compound & symmetry & system & theory & remark & result \\
\hline
Hf6TaNbC8 & C2/m, no. 12 & (001) biaxial strain, ε = -4.5% & rev-vdW-DF2 & - & density of states within about 0.4 eV of the Fermi level 0.224 states/eV per atom \\
MoZr5N6 & P-6m2 & on the lattice of HfZr5N6 & SCAN & - & density of states within about 0.4 eV of the Fermi level 0.416 states/eV per atom \\
Cu4SnSiO8 & P2/m & -3% biaxial strain in the (001) plane & LDA & doubtful: the average over energy may be far from the value at the Fermi level itself, and can even change the other way & density of states within about 0.4 eV of the Fermi level 0.554 states/eV per atom \\
lacunar spinel Mo4AlS8 & F-43m, no. 216 & (001) biaxial strain, ε = -0.75% & PBE & doubtful: the average over energy may be far from the value at the Fermi level itself, and can even change the other way & density of states within about 0.4 eV of the Fermi level 0.370 states/eV per atom \\
CoAgCu & P3m1, no. 156 & +4.5% shear deformation between [11-20] and [0001] & PBEsol & - & density of states within about 0.4 eV of the Fermi level 0.848 states/eV per atom; largest spin moment on one atom 1.639 μB; energy relative to the unstrained cell 3.958 meV/atom; shear stress 2.130 GPa \\
HfZr3Ti2N6 & Amm2, no. 38 & (001) biaxial strain, ε = +3% & PBEsol & - & density of states within about 0.4 eV of the Fermi level 0.396 states/eV per atom; energy relative to the unstrained cell 36.17 meV/atom; mean in-plane stress, positive in tension 16.23 GPa \\
TaNbRu2 & P4mm & at 4 GPa & PBEsol & doubtful: the average over energy may be far from the value at the Fermi level itself, and can even change the other way & density of states within about 0.4 eV of the Fermi level 0.856 states/eV per atom \\
ZrTaTi6Si8 & Pmm2, no. 25 & external pressure of 12 GPa & r2SCAN & - & density of states within about 0.4 eV of the Fermi level 0.503 states/eV per atom \\